tetragonal AgGa₃Sb₂Te₂ [P-4m2, tetragonal] was studied in HSE06, where its computed bandgap energy equals 0.54 eV.

Within r2SCAN, orthorhombic TiTaB₂ [Pmc2₁, orthorhombic] is found to have a computed bandgap energy of 0.00 eV.

orthorhombic Mn₂PtO₆ [Pbcn, orthorhombic] was studied in r²SCAN+U, where its computed bandgap energy equals 1.02 eV.

cubic K₃In₃Ge₁₂Si₈ [Pm-3n, cubic] was studied in HSE06, where its computed bandgap energy equals 1.14 eV.

Within HSE06, monoclinic CuNOF₄ [Cc, monoclinic] is found to have a computed bandgap energy of 3.49 eV.

orthorhombic CaAl₂SiS₆ [Cccm, orthorhombic] was studied in r2SCAN, where its computed bandgap energy equals 3.64 eV.

Au6Sn7Si3P12 [C2] was studied in r²SCAN+rVV10, where its computed bandgap energy equals 0.30 eV.

Within HSE06, tetragonal MgCd₂Sb₂ [P4₂/nmc, tetragonal] is found to have a computed bandgap energy of 0.76 eV.

rhombohedral BaMg₆Si₂As₂ [R-3m, rhombohedral] was studied in HSE06, where its computed bandgap energy equals 0.87 eV.

Within r²SCAN+rVV10, CaHBr [P4/nmm] is found to have a computed bandgap energy of 4.44 eV.

Within HSE06, CdZnSb4 [P212121] is found to have a computed bandgap energy of 1.23 eV.

When GeTe (R3m) is measured, the optical gap is 0.8 eV (crystalline, approximate absorption edge, probably Burstein-shifted above the true gap). Within r2SCAN, cubic GeTe [Fm-3m, cubic] is found to have a computed bandgap energy of 0.19 eV.

Within HSE06, cubic Rb₃Ba₄AgHf₄Nb₄O₂₄ [P-43m, cubic] is found to have a computed bandgap energy of 3.83 eV.

Within HSE06, tetragonal Ag₂GaAlTe₄ [I-4, tetragonal] is found to have a computed bandgap energy of 1.59 eV.

orthorhombic BeAl₂SiO₆ [Pnma, orthorhombic] was studied in HSE06, where its computed bandgap energy equals 7.92 eV.

cubic Zn₃BeSe₄ [P-43m, cubic] was studied in DD-RSH-CAM with spin-orbit coupling, where its computed bandgap energy equals 3.52 eV.

tetragonal LaBiV₂O₈ [I-4, tetragonal] was studied in HSE06, where its computed bandgap energy equals 3.94 eV.

Within HSE06, CuAu2NbTe4 [P-42m] is found to have a computed bandgap energy of 1.30 eV.

hexagonal Hf₂GaC [P6₃/mmc, hexagonal] was studied in r2SCAN, where its computed bandgap energy equals 0.00 eV.

triclinic Ba₂Te₇O₁₆ [P1, triclinic] was studied in HSE06, where its computed bandgap energy equals 3.30 eV.

Within HSE06, monoclinic SrLa₂C₆ [P2₁, monoclinic] is found to have a computed bandgap energy of 1.70 eV.

Within DD-r²SCANH with spin-orbit coupling, hexagonal InGa₃Se₄ [P6₃mc, hexagonal] is found to have a computed bandgap energy of 1.85 eV.

Within HSE06+D3, Ru2OCl6 [C2/m] is found to have a computed bandgap energy of 1.09 eV.

Within r²SCAN+U, monoclinic NbV₃O₁₀ [P2₁, monoclinic] is found to have a computed bandgap energy of 2.09 eV.